Computed values

Sr5IrAu (C2/c) by r²SCAN → number of electrons in occupied 5d states per Ir atom 9.0, occupied Ir 5d band center relative to the Fermi level -1.77 eV, number of electrons in occupied 5d states per Au atom 9.9, occupied Au 5d band center relative to the Fermi level -4.63 eV
NiCu14Sn (Amm2) by r²SCAN → number of electrons in occupied 5p states per Sn atom 3.3, occupied Sn 5p band center relative to the Fermi level -4.66 eV
Sc3Ru2Ge3 (Cmcm) by r²SCAN → number of electrons in occupied 4p states per Ge atom 3.1, occupied Ge 4p band center relative to the Fermi level -3.20 eV
Cs3Ce3ThTe8 (R-3m) by r2SCAN+rVV10 → number of electrons in occupied 5p states per Cs atom 6.0, occupied Cs 5p band center relative to the valence band maximum -9.06 eV, number of electrons in occupied 5d states per Ce atom 1.8, number of electrons in occupied 4f states per Ce atom 1.2, occupied Ce 4f band center relative to the valence band maximum -0.16 eV, number of electrons in occupied 6d states per Th atom 2.4
PuRh3B2 (P6/mmm) by r²SCAN → number of electrons in occupied 6d states per Pu atom 2.2, occupied Pu 6d band center relative to the Fermi level -3.30 eV, number of electrons in occupied 5f states per Pu atom 5.4, occupied Pu 5f band center relative to the Fermi level -0.99 eV, number of electrons in occupied 4d states per Rh atom 8.1, occupied Rh 4d band center relative to the Fermi level -3.55 eV
C10H4Cl5NO2S (P-1) by r2SCAN+rVV10 → number of electrons in occupied 2p states per C atom 2.6, occupied C 2p band center relative to the valence band maximum -4.90 eV, number of electrons in occupied 1s states per H atom 0.7, occupied H 1s band center relative to the valence band maximum -5.70 eV, number of electrons in occupied 2p states per O atom 4.4, occupied O 2p band center relative to the valence band maximum -3.43 eV
Pb2SnF8 (C2/m) by r²SCAN → number of electrons in occupied 6s states per Pb atom 1.9, occupied Pb 6s band center relative to the valence band maximum -4.03 eV, number of electrons in occupied 6p states per Pb atom 0.6, occupied Pb 6p band center relative to the valence band maximum -3.18 eV, number of electrons in occupied 5s states per Sn atom 0.5, occupied Sn 5s band center relative to the valence band maximum -6.87 eV
LaHf2Sn (Cmcm) by r²SCAN → number of electrons in occupied 5s states per Sn atom 1.3, occupied Sn 5s band center relative to the Fermi level -7.16 eV, number of electrons in occupied 5p states per Sn atom 3.1, occupied Sn 5p band center relative to the Fermi level -1.75 eV
Sc2Mg2AuCd3 (P-4m2) by r²SCAN → number of electrons in occupied 3d states per Sc atom 2.3, occupied Sc 3d band center relative to the Fermi level -1.62 eV, number of electrons in occupied 5d states per Au atom 9.7, occupied Au 5d band center relative to the Fermi level -4.95 eV, number of electrons in occupied 4d states per Cd atom 9.9, occupied Cd 4d band center relative to the Fermi level -9.27 eV
Sr4Ga(CN2)N3 (P2_1/c) by r²SCAN → number of electrons in occupied 4s states per Ga atom 0.9, occupied Ga 4s band center relative to the valence band maximum -7.29 eV, number of electrons in occupied 4p states per Ga atom 1.4, occupied Ga 4p band center relative to the valence band maximum -3.70 eV, number of electrons in occupied 2p states per C atom 2.0, occupied C 2p band center relative to the valence band maximum -6.70 eV
Ru5IrGa6 (Immm) by r²SCAN → number of electrons in occupied 4d states per Ru atom 7.5, occupied Ru 4d band center relative to the Fermi level -2.05 eV, number of electrons in occupied 5d states per Ir atom 8.1, occupied Ir 5d band center relative to the Fermi level -2.84 eV, number of electrons in occupied 4s states per Ga atom 0.9, occupied Ga 4s band center relative to the Fermi level -7.59 eV
EuClF (P4/nmm) by r²SCAN → number of electrons in occupied 2p states per F atom 5.5, occupied F 2p band center relative to the valence band maximum -7.50 eV
Pd5Ag (Pmmn) by r²SCAN → number of electrons in occupied 4d states per Pd atom 9.3, occupied Pd 4d band center relative to the Fermi level -2.33 eV, number of electrons in occupied 4d states per Ag atom 9.8, occupied Ag 4d band center relative to the Fermi level -4.19 eV
TaNb14Au (P4/mmm) by r²SCAN → number of electrons in occupied 5d states per Ta atom 3.9, occupied Ta 5d band center relative to the Fermi level -1.75 eV, number of electrons in occupied 4d states per Nb atom 4.2, occupied Nb 4d band center relative to the Fermi level -1.72 eV, number of electrons in occupied 5d states per Au atom 9.4, occupied Au 5d band center relative to the Fermi level -5.58 eV
LiYSiO4 (P21/c) by r²SCAN → number of electrons in occupied 4d states per Y atom 1.1, occupied Y 4d band center relative to the valence band maximum -2.58 eV, number of electrons in occupied 3p states per Si atom 0.9, occupied Si 3p band center relative to the valence band maximum -3.62 eV, number of electrons in occupied 2p states per O atom 5.1, occupied O 2p band center relative to the valence band maximum -2.00 eV
Ca7Pt4Sn13 (P4/m) by r²SCAN → number of electrons in occupied 5d states per Pt atom 9.1, occupied Pt 5d band center relative to the Fermi level -3.78 eV, number of electrons in occupied 5s states per Sn atom 1.5, occupied Sn 5s band center relative to the Fermi level -7.46 eV, number of electrons in occupied 5p states per Sn atom 3.1, occupied Sn 5p band center relative to the Fermi level -2.79 eV
Cs4RbCa3Br12 (Im-3m) by r2SCAN+rVV10 → number of electrons in occupied 5p states per Cs atom 6.0, occupied Cs 5p band center relative to the Fermi level -6.65 eV, number of electrons in occupied 4p states per Rb atom 6.0, occupied Rb 4p band center relative to the Fermi level -8.24 eV, number of electrons in occupied 4p states per Br atom 5.7, occupied Br 4p band center relative to the Fermi level -0.84 eV
Zr5Sb3N (P6_3/mcm) by r²SCAN → number of electrons in occupied 4d states per Zr atom 3.2, occupied Zr 4d band center relative to the Fermi level -2.56 eV, number of electrons in occupied 5s states per Sb atom 1.5, occupied Sb 5s band center relative to the Fermi level -10.63 eV, number of electrons in occupied 5p states per Sb atom 3.5, occupied Sb 5p band center relative to the Fermi level -4.03 eV
RbBaUO4 (I4mm) by r2SCAN+U → number of electrons in occupied 5f states per U atom 2.6, occupied U 5f band center relative to the valence band maximum -1.57 eV, number of electrons in occupied 2p states per O atom 4.8, occupied O 2p band center relative to the valence band maximum -2.87 eV
Mg3Au2Ga (P4/mmm) by r²SCAN → number of electrons in occupied 5d states per Au atom 9.8, occupied Au 5d band center relative to the Fermi level -5.15 eV, number of electrons in occupied 4s states per Ga atom 1.6, occupied Ga 4s band center relative to the Fermi level -6.04 eV, number of electrons in occupied 4p states per Ga atom 2.9, occupied Ga 4p band center relative to the Fermi level -2.99 eV
La4Ag2N (I4/mmm) by r²SCAN → number of electrons in occupied 5d states per La atom 2.0, occupied La 5d band center relative to the Fermi level -1.47 eV, number of electrons in occupied 4f states per La atom 0.2, occupied La 4f band center relative to the Fermi level -1.87 eV, number of electrons in occupied 4d states per Ag atom 9.7, occupied Ag 4d band center relative to the Fermi level -5.03 eV
BaPt2Ga (R-3m) by r²SCAN → number of electrons in occupied 5p states per Ba atom 6.0, occupied Ba 5p band center relative to the Fermi level -13.53 eV, number of electrons in occupied 5d states per Pt atom 9.2, occupied Pt 5d band center relative to the Fermi level -3.07 eV, number of electrons in occupied 4s states per Ga atom 1.3, occupied Ga 4s band center relative to the Fermi level -6.92 eV
ScZr12In3 (P4/mmm) by r²SCAN → number of electrons in occupied 3d states per Sc atom 1.7, occupied Sc 3d band center relative to the Fermi level -1.17 eV, number of electrons in occupied 4d states per Zr atom 3.1, occupied Zr 4d band center relative to the Fermi level -1.37 eV, number of electrons in occupied 5s states per In atom 1.1, occupied In 5s band center relative to the Fermi level -6.29 eV
K2Mn3Se4 (Ibam) by r2SCAN+rVV10 → number of electrons in occupied 3p states per K atom 6.0, occupied K 3p band center relative to the valence band maximum -13.93 eV, number of electrons in occupied 3d states per Mn atom 5.4, occupied Mn 3d band center relative to the valence band maximum -2.54 eV, number of electrons in occupied 4p states per Se atom 5.1, occupied Se 4p band center relative to the valence band maximum -2.42 eV